Computed values

Cd3BeS4 in I-42m by PBEsol, with HSE06's band energies → acoustic-phonon contribution to the hole resistivity, to the nearest 5% 10 %, momentum scattering time of holes 19 fs, hole mobility parallel to the c axis of a uniaxial crystal 34 cm²/Vs, μp along the axis of maximum hole mobility, from full matrix elements 34 cm²/Vs, abs(S) at nh = 10¹⁸ cm⁻³ (same model) 490 μV K⁻¹, m*_DOS,h (HSE06 bands) 1.02 m0
Ho3S2 in R-3m, No. 166 by r2SCAN → heat of formation -1.8 eV per atom
ordered Hf0.25Ti0.75O2 in P2/c, No. 13 by HSE06 → heat of formation -3.3 eV per atom
LaDyO3 in Pnma by r2SCAN+rVV10 → lowest optical phonon frequency 59 cm^-1, highest phonon frequency at Γ with the non-analytical term correction 624 cm^-1, combined spectral width of the hyperbolic regions 369 cm^-1, lowest polar phonon frequency 59 cm^-1
Hf2NiGa3(10-11) in R-3m, No. 166, spin polarisation off by PBEsol → specific surface energy 1.8 J/m2
CuHg2InSe4 in I-4, No. 82, temperature: 300 by Boltzmann equation in PET-MAD, on a structure that the potential relaxed and DFT didn't → mean phonon thermal conductivity κph at 300 K from the Peierls-Boltzmann equation with a learned interatomic potential 0.75 W m-1 K-1, lattice contribution to the thermal conductivity at 300 K, maximum over all directions (Boltzmann transport, machine-learnt potential) 0.82 W m-1 K-1, lattice thermal conductivity along the least conductive direction at 300 K (BTE, machine-learned potential) 0.71 W m-1 K-1, κL,max/κL,min at 300 K (MLIP, BTE) 1.15, average isotopically pure lattice thermal conductivity at 300 K (BTE, machine-learning potential) 0.75 W m-1 K-1, average phonon broadening relative to mode frequency at 300 K from the BTE with a machine-learning force field 5.54 %
Al2CS in I-42d, temperature: 300, mass of: C, mass: 32.0 by Boltzmann equation in the hybrid HSE06, with C's mass set to 32 → wave-like tunneling fraction of κL at 300 K from the HSE06 Boltzmann transport equation with one element's atomic mass altered 0.64 %, 4ph share of the total scattering rate of heat-carrying phonons at 300 K (HSE06 phonon BTE, mass substitution on one element) 4.6 %, phonon mean free path at 50% cumulative lattice thermal conductivity at 300 K (BTE, HSE06, one element's mass changed) 107.0 nm, κL along a at 300 K (HSE06 BTE, one element's mass changed) 53.46 W m-1 K-1, HSE06 phonon thermal conductivity in the b direction at 300 K from Boltzmann transport theory with one element's mass artificially altered 53.46 W m-1 K-1, c-axis κL at 300 K (HSE06, phonon BTE, one element's mass modified) 61.90 W m-1 K-1
MgBeGe2As4 in I-4, No. 82 by phonons at Γ and the response to a field (r2SCAN) → static permittivity entered in the AMSET transport calculation 12.7, effective polar phonon frequency in energy units 36 meV
BaMn2O4 in Pbcm, No. 57 by r2SCAN+U → atomic volume 13 A^3/atom
Cu3Au-type Mg3In(221) by r2SCAN → specific surface energy 0.7 J/m2
TaNbB in Cmcm, (151) surface by r2SCAN+rVV10 → work function φ 3.8 eV
MgF2 in Pa-3, (201) surface by r2SCAN → specific surface energy 0.8 J/m2